DFT results

Q: What does PBEsol ΔSCF on r2SCAN+rVV10 geometries give for a C atom (in C5H7CuO2; bonded to 3 H and C; one of 2 alike) of the adsorbed product of the step O-H* + Cu(acac)2 → O-Cu(acac)* + Hacac on α-cristobalite SiO2(101) surface with 4.9 single silanol groups per nm² (adsorbed at a surface density of 0.61 × 10¹⁴ per cm²) (remark: its lab check passed, but had no case like this; the product may have lower forms)?
A: The C 1s binding energy (referenced to the vacuum level of the adsorbate-free surface, calibrated to one measured line) is 290.86 eV.